Simulation summary

1. ordered Sn₀.₀₆₂₅Ge₀.₀₆₂₅Si₀.₈₇₅ (space group R3, no. 146): PBEsol mixing enthalpy with respect to R3 GeSi₇ and R3 SnSi₇ 2.404 meV/atom